formula	symmetry	system	observed	method	remark	result
Cd2HgO3 (cadmium mercury oxide)	R-3m, no. 166	(10-10) facet, 3.9 Å film	-	DFT-LDA	doubtful: it includes the strain energy of another functional's geometry	surface energy γ 1.16 J/m²
WTi3C4	I4/mmm	(100) surface, 4.3 Å film	-	r2SCAN+SOC	doubtful	density of states N(E) averaged over approximately EF ± 0.2 eV 0.367 states/eV per atom
intermetallic Mn10FeNiCo8	I4/mmm, no. 139	-	-	DFT (PBEsol)	-	formation energy from the elements 0.04 eV per atom
Cs2MgFeC6N6	Fm-3m, no. 225	-	-	GW (G₀W₀@r2SCAN)	-	theoretical widest DOS gap near the Fermi level EF 5.572 eV; theoretical HOMO-LUMO energy gap ΔEHL 5.572 eV
CuMnTe2 (copper manganese telluride)	P-4m2, no. 115	neutral Cu self-interstitial, 32-atom cell, from the pure elements	-	DFT (PBEsol)	-	formation energy E_f -0.07 eV
A15 Nb3Ge	Pm-3n, no. 223	Ta-on-Ge substitution, 1 in 8	-	optB88-vdW	-	density of states N(E) averaged over approximately EF ± 0.4 eV 0.974 states/eV per atom
2H-NbSe2	-	Bi-on-Se substitution, 1 in 36	-	r2SCAN meta-GGA	doubtful: the cells may differ in a second way, such as a distortion that only some of them made, so their differences needn't come from the stated change	density of states N(E) averaged over approximately EF ± 0.4 eV 0.650 states/eV per atom
Ni3B (nickel boride)	Cmcm, no. 63	(100) facet, 5.4 Å film	bulk Ni3B (Pnma): band gap 0 eV (a metal, no gap)	r2SCAN meta-GGA	-	theoretical energy band gap 0.00 eV